According to LAK on r2SCAN+rVV10 geometries, hexagonal 2H-WSe₂ (P63/mmc) with W sites 2% occupied by Ta (3.2×10²⁰ dopants/cm³) (bulk layered crystal, periodic array of neutral dopants, at the undoped r2SCAN+rVV10 lattice, no spin-orbit coupling) (remark: the same calculation in HSE06 missed its lab check) has a Drude effective mass for an equal density of holes in the rigid bands of the undoped host of 0.827 m_0 and an unscreened free-carrier plasma energy from rigid emptying of the undoped host's valence bands to the same hole concentration of 0.733 eV.
According to ωB97X-D3(BJ), gaseous SiH(NH2)⁺ (doublet, cation of: amidohydridosilicon) has a Si Hirshfeld charge of 0.79 e, a q_Hirshfeld(terminal H on central Si) of 0.04 e, a net charge on the amido ligand from Hirshfeld population analysis of 0.17 e, a Hirshfeld atomic spin population of silicon of 0.81, a Hirshfeld spin density on the terminal H of the central Si atom of 0.13 and a spin population of the amido fragment from Hirshfeld analysis of 0.06.
According to rev-vdW-DF2, the reaction CH3CH* → CH3C* + H* on Ni-terminated δ-Ni2Si(100) (axes b < a < c) has a r(C···H) of the scissile bond in the transition structure of 1.77 Å, a ν_imag of the transition state (magnitude, slab frozen) of 555 1/cm, a net charge on the adsorbate at the saddle point (Bader partitioning) of -0.86 e and a zero-point energy contribution to the forward activation barrier of -0.15 eV.
At the PBEsol ΔSCF on r2SCAN+rVV10 geometries level, an N atom (in C5H15N2Si; bonded to 2 C and Si; one of 2 alike) of the adsorbed product of the step N-H* + SiMe2(NMe2)2 → N-SiMe(NMe2)2* + CH4 on Si₃N₄(0001) (β phase, NH₂: 6.0 nm⁻², NH: 6.0 nm⁻²) (coverage 0.67 per nm²) (remark: its lab check passed, but had no case like this; the product may have lower forms) shows a N 1s core-electron binding energy (CEBE) from the adsorbate-free substrate's vacuum level on a scale anchored to one measured line of 402.62 eV and a N 1s relative binding energy (substrate line set to zero) of 2.07 eV.
At the DD-r2SCAN level, Au_Ga in gallium nitride (net spin 1 μB at charge -1 and 0 μB at charge -2) (remark: such values missed their lab check) shows a luminescence band width at 0 K for capture of an electron by the defect with charge -1 of 0.33 eV and an emission FWHM at 0 K for hole capture in charge state -2 of 0.32 eV.
At the transition-state theory on r2SCAN+rVV10 level, the reaction Ru(EtCp)2 → C14H17Ru* + H* (by C-H scission; Ru(EtCp)2 = bis(ethylcyclopentadienyl)ruthenium) at a full inhibitor layer of 1,3-dimethylimidazol-2-ylidene (bound by IMe → C5H7N2* + ½ H2; 3.8 per nm²) on clean (0001) surface of ruthenium (1.57 nm² cell, gas at 10 Pa) (remark: not checked against measurements; a higher saddle may lie on the way; with estimated vibrations) shows an Arrhenius activation energy of the reaction from the adsorbed state at 250 °C of 2.58 eV, a log10(A / s⁻¹) for the reaction from the adsorbed state at 250 °C of 12.8, a log10 k_fwd (k_fwd in s⁻¹, adsorbed reactant) at 250 °C of -12.1, a log10 of the reverse rate constant in s⁻¹ at 250 °C of 10.1 and a lg of the reactive collision probability at the surface at 250 °C of -24.2.
At the PBEsol on r2SCAN geometries level, an extra Rh atom in amorphous Ti35Al15N50 (relaxed from the largest voids, mean over sites) (remark: the same calculation in r2SCAN missed its lab check; a learned potential made the glass; single hops understate the barrier to diffusion) shows a minimum migration energy for one hop of 1.09 eV and a transition-state solution energy for the easiest hop, relative to bulk rhodium of 1.76 eV.
According to scalar-relativistic Hartree-Fock, an isolated pair of neutral Ir and Pb atoms (lowest electronic state found, relative to the separate atoms) (remark: not checked against measurements) has a pair potential V(r) at r = 1 Å of 379.9 eV and a pair potential V(r) at r = 1.1 Å of 244.9 eV.
According to rev-vdW-DF2, the reaction 4 RhAl(s) + [Al(N(CH3)2)3]2(g) → 6 AlN(s) + 4 Rh(s) + 3 C(s) + 9 CH4(g) (remark: this method missed its lab check, putting depositions too far uphill) has an electronic reaction energy ΔEr of -10.12 eV, a ΔrG at 200 °C, pi = 1 bar for every gas of -15.53 eV, a ΔrG at 300 °C, pi = 1 bar for every gas of -16.48 eV and a ΔrG at 400 °C, pi = 1 bar for every gas of -17.41 eV.
According to DD-RSH-CAM, Cd_C in 3C-silicon carbide (F4̄3m) has a minimum Cd–Si interatomic distance in charge state +1 of 2.35 Å, a magnitude of the Cd displacement from its lattice site for defect charge +1 of 0.31 Å, a minimum Cd–Si interatomic distance in charge state 0 of 2.31 Å and a magnitude of the Cd displacement from its lattice site for defect charge 0 of 0.08 Å.
At the HSE06 + one-dimensional multiphonon theory level, the C_Si–V_Si center in zinc-blende SiGe (an ordered alloy, net spin 1 μB at charge -1 and 0 μB at charge -2) (remark: the spin is unsure; the same atoms are lower as another defect; a lower electronic state was found; such values missed their lab check badly, and real capture can be far faster) shows a direct multiphonon electron capture cross-section at room temperature, charge state -1 of 9.3e-18 cm², a direct multiphonon electron capture cross-section at 150 K, charge state -1 of 4.6e-19 cm², a direct multiphonon electron capture cross-section at 450 K, charge state -1 of 3e-17 cm², a nonradiative electron capture coefficient at room temperature, direct multiphonon emission, for a center initially in charge state -1 of 1.9e-10 cm³/s and a thermal activation energy of σn near 300 K, electron capture at q = -1 of 0.09 eV.
At the harmonic transition-state theory on RPBE//rev-vdW-DF2 level, the surface dissociation step O₂(ad) → 2 O(ad) on rhodium(111) with a pre-existing oxygen coverage of 9.9 atoms per nm² (1.01 nm² cell) (remark: the layer rearranges into a higher form than its reference, and a lower one may exist; the search may have missed a lower arrangement of the layer) shows a log10 of the backward rate constant in site⁻¹ s⁻¹ at 300 °C and unit coverages of -0.2.